DFT results

hydrogen–chlorine neutral-atom pair in isolation, lowest state found, head-on (180° c.m. scattering), c.m. energies / scalar-relativistic LDA (remark: not checked against measurements) / minimum interatomic separation R_min in a collision at 1 eV: 0.875 angstrom / minimum interatomic separation R_min in a collision at 3 eV: 0.835 angstrom / minimum interatomic separation R_min in a collision at 10 eV: 0.741 angstrom / minimum interatomic separation R_min in a collision at 30 eV: 0.603 angstrom / minimum interatomic separation R_min in a collision at 100 eV: 0.4136 angstrom / minimum interatomic separation R_min in a collision at 300 eV: 0.2431 angstrom
amorphous SiO2 surface with an OH density of 4.1 nm⁻², reaction O-H* + Ru(tmm)(CO)3 → O-Ru(CO)3(tmm·H)* (Ru(tmm)(CO)3 = tricarbonyl(trimethylenemethane)ruthenium) at a full inhibitor layer of trimethoxy(phenyl)silane (bound by SiPh(OMe)3 + H* → SiC8H11O2* + CH4O; 2.1 per nm²), A = 1.45 nm², P = 10 Pa / transition-state theory on optB88-vdW//r2SCAN+rVV10 (remark: not checked against measurements; one patch of a glass that a learned potential made; the product can fall back, so it assumes a further step that takes 1 s; the slab has a lower form; with estimated vibrations) / log10(r_net / s⁻¹) per site at 150 °C, competing reactions neglected: -13.8 / log10(r_net / s⁻¹) per site at 250 °C, competing reactions neglected: -13.9 / log10(r_net / s⁻¹) per site at 350 °C, competing reactions neglected: -14.0
ZnO, O_i center, charge 0, atom: Zn with 4 O at 1.93 to 1.97 Å, 1.9 Å from the defect / r2SCAN ΔSCF (remark: such values missed their lab check, which had only other elements) / Zn 2p core-level binding energy shift from the defect-free crystal: 0.04 eV / Zn 2p BE shift due to initial-state effects, relative to the perfect lattice: 0.11 eV / core-hole screening component of the zinc 2p XPS chemical shift vs. the defect-free crystal: -0.07 eV
Ni(Me-amd)2 adsorbed on Ni-terminated δ-Ni2Si(100) (axes b < a < c), Me-amd: N,N'-dimethylacetamidinate / r2SCAN+rVV10//rev-vdW-DF2 (remark: the same calculation in rev-vdW-DF2 missed its lab check) / adsorption energy E_ads (negative = bound): -4.62 eV / E_f (vs. Ni(s), CH4(g), NH3(g), H2(g)): 7.07 eV
Sb-doped 4H-SiC (P6₃mc, 1.56% of C sites substituted, 7.6×10²⁰ cm⁻³), periodic supercell, dopant charge state q = 0, h site next to 4 Si, undoped r2SCAN cell parameters, site point group 3m, SOC not included / TASK on r2SCAN geometries (remark: not checked against measurements; another form is close in energy, and other methods may prefer it) / free electrons per dopant: 1
OH-terminated amorphous HfO2 (6.7 OH nm⁻²), Si atom (bonded to N and 3 C) of intact adsorbed trimethyl(pyrrolidino)silane, surface coverage 0.84 nm⁻² / r2SCAN ΔSCF on r2SCAN+rVV10 geometries (remark: its lab check passed, but had no case like this; one small patch, and a learned potential made the glass) / Si 2p3/2 binding energy (referenced to the vacuum level of the adsorbate-free surface, calibrated to one measured line): 105.35 eV
beta-Si3N4 in P63/m, #176, In_Si center, charge state -3, off-site In (interstitial–vacancy-like), free-carrier scattering neglected, defect concentration 1×10²⁰ cm⁻³, directionally averaged / HSE06 (partly with r2SCAN force constants) + T-matrix and Boltzmann transport (remark: the same calculation in r2SCAN missed its lab check on dopants that give free carriers; the defect's scattering is probably a little low; this method makes the pure crystal's conductivity far too high) / phonon thermal conductivity at 200 K: 77.8 W/m-K / phonon thermal conductivity at 400 K: 49.5 W/m-K / phonon thermal conductivity at 600 K: 38.2 W/m-K
coherent, periodic multilayer of rock-salt-type SrO and BaO with layers parallel to (111), R-3m structure, 1/1 cation layers per period, no external stress, a ≤ b ≤ c in pseudocubic notation / PBEsol (remark: the same calculation in r2SCAN+rVV10 missed its lab check) / ω_soft (E ∥ a): 144 cm-1 / soft-mode frequency along the b axis: 144 cm-1 / soft-mode frequency along the c axis: 144 cm-1 / soft-mode fraction of the ionic dielectric constant along a: 0.30 / soft-mode fraction of the ionic dielectric constant along b: 0.30 / soft-mode share of the c-axis lattice permittivity: 0.30
gas-phase reaction Fe(acac)2 + H2O → Fe(OH)(acac) + Hacac, acac: acetylacetonato / ωB97M-V//PBE0-D3(BJ) (remark: not checked against measurements) / ΔrH(298 K): 97.6 kJ mol⁻¹ / Gibbs free energy of reaction at 298 K and 1 bar: 79 kJ mol⁻¹ / Gibbs free energy of reaction at 500 K and 1 bar: 65 kJ mol⁻¹ / Gibbs free energy of reaction at 700 K and 1 bar: 51 kJ mol⁻¹
gaseous Zn(OH)(dmap), name: (1-dimethylamino-2-propoxo)(hydroxo)zinc / ωB97M-V//ωB97X-D3(BJ) (remark: not checked against measurements) / vertical ionization energy: 8.85 eV / adiabatic ionization energy (rearranged cation): 7.97 eV
bare (0001) face of cobalt, reaction EtOH → OEt* + H* (by O-H scission; EtOH = ethanol), A = 0.84 nm² per cell / RPBE//r2SCAN+rVV10 (remark: not checked against measurements) / reaction energy from the separated reactants to the adsorbed products: -0.36 eV
HfO2:(Mg,Ta) in the polar Pca2₁ phase, on 6.25% and 12.5% of cation sites respectively, unstressed, disorder represented by a single Hf26Ta4Mg2O64 quasirandom cell / r2SCAN+rVV10 / effective coordination number of Ta: 6.5 / average bond length of Ta: 2.040 angstrom / effective coordination number of Hf: 6.7 / average bond length of Hf: 2.125 angstrom / effective coordination number of Mg: 6.1 / average bond length of Mg: 2.143 angstrom
non-crystalline Ga2O3, O atom (bonded to 3 Ga; 3.95 Å from the defect) (the lower in coupling of 2 such) at an O vacancy holding one H (charge +1; as H on metal; the missing O was bonded to 4 Ga; nearest metals Ga at 1.8 Å, Ga at 2.1 Å, Ga at 2.2 Å, Ga at 2.3 Å and Ga at 3.4 Å) / HSE06 on r2SCAN geometries (remark: such values missed their lab check; a learned potential made the glass) / ¹⁷O NMR quadrupolar coupling parameter C_Q: 6.16 MHz
RhSi in Pnma, B migration by the interstitial mechanism, in the fastest direction, along [100] / PBEsol + harmonic transition-state theory on rescaled r2SCAN geometries and vibrations (remark: not checked against measurements) / log10 of the diffusion coefficient in m²/s at 100 °C: -20.6 / log10 of the diffusion coefficient in m²/s at 400 °C: -14.2 / log10 of the diffusion coefficient in m²/s at 800 °C: -11.3 / diffusion activation energy Q (from the slope of the Arrhenius plot at 400 °C): 1.06 eV / log₁₀[D₀/(m² s⁻¹)] at 400 °C: -6.3
gaseous Ir(SiH3)(CO)4 / ωB97X-D3(BJ) / electric dipole magnitude: 1.43 D
hydroxylated monoclinic ZrO2(-111) with 4.5 bridging OH nm⁻², reaction [C4H10O3P]H* + MoO2Cl2 → [C4H10O3P]MoOCl2(OH)* at a full inhibitor layer of butylphosphonic acid (bound by BuPO3H2 + OH* → PC4H10O3* + H2O; 4.5 per nm²), less one molecule per cell,, A = 1.33 nm² per cell / r2SCAN+rVV10 (remark: an unconfirmed saddle; the reference layer relaxed to a lower form) / net Bader charge of the reacting H atom at the TS: 0.65 e / net Bader charge of the reacting Mo atom at the TS: 2.52 e
gas-phase protolysis Ru(CH3)Cp(CO)2 + HI → RuCpI(CO)2 + CH4 / ωB97X-D3(BJ) / length of the reacting Ru–C bond in the first reactant: 2.12 angstrom / MBO(Ru–C) for the reacting bond in the first reactant: 0.94 / Ru Hirshfeld charge (first reactant): 0.33 e / H–I bond length (reacting bond, second reactant): 1.61 angstrom / Mayer bond order of the reacting H-I bond in the second reactant: 0.99
amorphous indium gallium zinc oxide with an atomic ratio of In:Ga:Zn = 2:1:2, O atom (neighbours Ga at 1.81 Å (which has 3 O), Zn at 1.97 Å (4 O), In at 2.10 Å (6 O); 3.04 Å from the defect) at an O vacancy (charge +1; the missing O was bonded to 1 In, 1 Ga and 1 Zn; nearest metals Ga at 1.8 Å, Zn at 1.9 Å, In at 2.4 Å, Zn at 3.3 Å and Zn at 3.4 Å) / LAK on r2SCAN geometries (remark: a learned potential made the glass; this form is never the stable one in HSE06) / s-channel spin population in the atom's projector augmented-wave sphere: 0.004 electrons / on-site p spin magnetisation within the PAW radius: 0.051 electrons
reaction Ti(N(CH3)2)4* → Ti(N(CH3)2)3* + N(CH3)2* on Si-terminated C54-TiSi2(111) / r2SCAN+rVV10//rev-vdW-DF2 (remark: the same calculation in rev-vdW-DF2 missed its lab check) / transition-state energy relative to the adsorbed reactant: 0.35 eV / TS energy vs. gas-phase reactant: -1.68 eV
bond scission of adsorbed PH2 that gives PH* and H* on iridium (111) / rev-vdW-DF2 / d(P–H) at the transition state for the bond being cleaved: 1.50 angstrom / magnitude of the imaginary vibrational wavenumber at the saddle point, slab kept rigid: 359 cm-1 / Bader charge on the adsorbate in the transition state (net): 0.22 e / E_ZPE(TS) − E_ZPE(IS): -0.07 eV
gaseous (diethylamino)silane (SiH3(NEt2)), C atom (bonded to 3 H and C; one of 2 alike), isolated molecule / r2SCAN on r2SCAN+rVV10 geometries / ground-state Bader charge of C: 0.07 e / Bader charge of C with the core hole (hole charge included): -1.09 e
Ti-doped rocksalt Al0.67Sc0.33N with Ti on 12.5% of cation sites and charge-compensating cation vacancies on 4.17%, unstressed, disorder represented by a single Al24Sc16Ti6N48 quasirandom cell / r2SCAN+rVV10 / effective coordination number of Al: 5.7 / average bond length of Al: 2.063 angstrom / effective coordination number of Sc: 5.9 / average bond length of Sc: 2.170 angstrom / effective coordination number of Ti: 5.5 / average bond length of Ti: 2.061 angstrom
an isolated pair of neutral Li and Ga atoms, lowest electronic state found, classical scattering by the repulsive part of the potential, Li striking Ga at rest, by laboratory energy / scalar-relativistic r2SCAN (remark: not checked against measurements) / nuclear stopping cross-section Sn(E) at E = 110 eV: 29.4 eV Å² / nuclear stopping cross-section Sn(E) at E = 330 eV: 44.6 eV Å² / nuclear stopping cross-section Sn(E) at E = 1100 eV: 58.7 eV Å² / nuclear stopping cross-section Sn(E) at E = 3299 eV: 67.5 eV Å²
HfO2:Al (Pca2₁, 6.25% cation-site substitution, 1.56% of O sites vacant for charge balance), (001) film, in-plane biaxial strain 0%, a single quasi-random Hf30Al2O63 configuration / r2SCAN+rVV10 (remark: not checked against measurements) / orientationally averaged static dielectric constant, clamped cell: 23.0 / low-frequency dielectric constant along the growth direction at constant strain: 26.5 / mean high-frequency relative permittivity: 4.63 / long-axis (a) static dielectric constant, strain-clamped: 19.1 / static dielectric constant along b at fixed strain: 23.3 / polar-axis (c) static dielectric constant, strain-clamped: 26.5